[rMS-RPBEl] Ti5SbP2 (I4/mcm): electronic density of states near the Fermi level (within about 0.4 eV) = 0.631 states/eV per atom
[DFT (r2SCAN)] TiTaRu2 (Cmmm), substitutional niobium impurity at the titanium site (site 2 of 2), 1 in every 6 substituted: electronic density of states near the Fermi level (within about 0.4 eV) = 0.836 states/eV per atom
[hybrid DFT (HSE06)] In8Bi4SeS3 (C222): electronic density of states near the Fermi level (within about 0.4 eV) = 0.266 states/eV per atom
[BEEF-vdW] Pd13In3 (Amm2): electronic density of states near the Fermi level (within about 0.4 eV) = 0.810 states/eV per atom
[TASK] Ir2Si (Pnma), substitutional copper impurity at the silicon site, 1 in every 8 substituted: electronic density of states near the Fermi level (within about 0.4 eV) = 0.464 states/eV per atom
[DFT (PBEsol)] hexagonal hafnium diboride, substitutional chromium impurity at the hafnium site, doped with 12.5% chromium: electronic density of states near the Fermi level (within about 0.4 eV) = 0.215 states/eV per atom
[DFT (PBEsol)] Ti3Cu3O (Fd-3m): electronic density of states near the Fermi level (within about 0.4 eV) = 0.886 states/eV per atom
[BEEF-vdW] HfZr5N5 (C2/m): electronic density of states near the Fermi level (within about 0.4 eV) = 0.386 states/eV per atom